Computed values

r2SCAN gives an O vacancy near the interface of orthorhombic HfO2(100) on amorphous Al2O3 (5.8 Å into the orthorhombic HfO2 from interface 2, at a site bonded to 3 Hf) (remark: one site in one model; shallow levels aren't counted) a stable charge with the Fermi level at the VBM of orthorhombic HfO2 of 2 e and a stable charge with the Fermi level at the CBM of orthorhombic HfO2 of -2 e.

HSE06 predicts that a V_O–2F complex near the o-HfO$_{2}$(100)/a-SiO$_{2}$ interface (within orthorhombic-phase HfO$_{2}$ at a distance of 0.3 Å from interface 1) (remark: one site in one model; shallow levels aren't counted) has a stable charge with the Fermi level at the VBM of orthorhombic HfO2 of 2 e and a stable charge with the Fermi level at the CBM of orthorhombic HfO2 of 0.00 e.